DFT results

- a free-standing (100) film of 6 cation layers cut from θ (C2/m) Al2O3, indexed on a 11.8 × 2.9 × 5.6 Å cell, 2×1 cell, with 2 × (O replaced by NH) on each face per 33 Å² cell: r2SCAN+rVV10 (remark: not checked against measurements) average M–NH bond length for surface NH coordinated to 3 cations 1.95 Å, mean Bader charge of surface μ_3-NH -1.58 e, avg. bond length of surface O (CN = 3) 1.85 Å, mean net Bader charge of surface O coordinated to 3 metal atoms -1.68 e
- isolated system of one neutral copper atom and one neutral lead atom, lowest potential curve found, separated-atom asymptote set to zero: scalar-relativistic Hartree-Fock (remark: not checked against measurements; lacks spin-orbit coupling, which matters here) potential energy of interaction with the atoms 1 Å apart 202.8 eV, potential energy of interaction with the atoms 1.1 Å apart 128.3 eV, potential energy of interaction with the atoms 1.2 Å apart 80.92 eV, potential energy of interaction with the atoms 1.3 Å apart 51.47 eV, potential energy of interaction with the atoms 1.4 Å apart 32.97 eV, potential energy of interaction with the atoms 1.5 Å apart 21.20 eV
- c-indium sesquioxide, In-site Mg (Mg(In)), charge 0, spin 1/2, on the In site with 6 O at a mean 2.19 Å, about C2 symmetry, nucleus: In with 6 O at 2.17 to 2.23 Å, 2.23 Å from the atom with the most spin, mean of 2 alike: PBEsol on HSE06 geometries (remark: a lower, rearranged state exists; the isotropic part lacks core polarization) ¹¹⁵In isotropic hyperfine constant -60.1 MHz, b(¹¹⁵In) (A∥ = a + 2b) -1.28 MHz
- reduced-density amorphous InGaZnO₄ (ρ = 4.75 g cm⁻³), Ga atom (bonded to 4 O; 3.23 Å from the defect) at an O vacancy (charge +2; the missing O was bonded to 3 In; nearest metals In at 2.3 Å, In at 2.5 Å, In at 2.7 Å, Ga at 3.2 Å and Ga at 3.6 Å): DFT-r2SCAN (remark: such values missed their lab check; a learned potential made the glass; the sign means little, as η is near 1) ⁷¹Ga quadrupole coupling constant (C_Q) -12.7 MHz, electric field gradient asymmetry parameter 0.91